DFT results

DFT-r2SCAN run on ordered Mg0.5Zn0.5Al2O4 in Cm finished: m_h* (harmonic average over directions) = 3.441 mₑ
PET-OMat-S (machine-learned potential) run on B8 Hf1 Mo1 Zr2 in Pmmm finished: enthalpy of formation = -0.83 eV atom⁻¹
DFT-PBEsol run on BaCoSO in Cmcm, +2.25% uniaxial strain along [010], other dimensions held (remark: doubtful) finished: DOS spin polarization near E_F = -55.95 %
revPBE run on fcc copper, +2% biaxial strain in the (001) plane (remark: doubtful: the differences between the cells may be largely numerical noise or rounding) finished: mean density of states in a window of roughly ±0.2 eV centred on E_F = 0.295 states/eV per atom
DFT-PBEsol run on B1 Hf1 Ru1 in P-62m finished: volumetric mass density = 12.66 g/cc, mean nearest-neighbor separation = 2.386 Å, cell parameter a = 6.463 Å, lattice constant c = 3.157 Å, avg. NN distance at the Ru site (12 neighbors) = 2.633 Å
DFT-r2SCAN run on NiPdSi2 in P21 finished: volume per atom = 12.7 Å^3/atom
DFT-PBE run on cubic cadmium(II) selenide in F-43m finished: G_H = 14.84 GPa, modulus of elasticity (Hill average) = 40.14 GPa, c11 = 56.94 GPa, c12 = 39.74 GPa, c44 = 21.37 GPa [measured: CdSe (F-43m): Young's modulus 53 GPa (film, on GaSb (211)B substrate, nanoindentation); CdSe (P63mc): shear modulus 15.3 GPa]
MACE-MPA-0 (machine-learned potential) run on Li2CdSnPb2 in R3m finished: softest optical mode frequency at q = 0 (negative if unstable) = 40.88 cm-1
PET-MAD-S 1.6 (machine-learned potential) run on Ag1 Al2 Cu1 in R3m, -1% biaxial strain in the (11-20) plane finished: E_strained − E_unstrained = 1.573 meV per atom, mean biaxial stress (tension positive) = -1.635 GPa
DFT-PBEsol run on Ag1 Se2 Y1 in P3m1 finished: theoretical smallest direct gap = 0.934 eV
DFT-r2SCAN run on Al1 N4 Y3 in Cm finished: volumetric mass density = 4.615 g/cc, mean nearest-neighbor separation = 2.084 Å, cell parameter a = 12.10 Å, lattice constant b = 3.713 Å, lattice constant c = 6.708 Å, β (conventional cell) = 123.4 degrees
GW (G₀W₀@PBE) run on BaSrO2 in P4/mmm, at 12 GPa finished: theoretical E_g = 3.08 eV
DFT-PBEsol run on CsCl-type ScRh finished: B_0 = 154 GPa
DFT-PBEsol run on indium metal in Pm-3m (remark: doubtful) finished: volumetric mass density = 6.987 g/cc [measured: In (face-centred tetragonal, I4/mmm): density 7.31 g/cm³ (293 K)]
rev-vdW-DF2 run on 1T-SnSSe finished: G_H = 19.64 GPa, modulus of elasticity (Hill average) = 49.20 GPa, c11 = 108.0 GPa, c12 = 30.01 GPa, c13 = 14.97 GPa
DFT-r2SCAN run on Hf2 Lu1 Zr1 in Pmm2 (remark: without LO-TO splitting) finished: highest phonon wavenumber at q = 0 (without LO–TO splitting) = 156 cm-1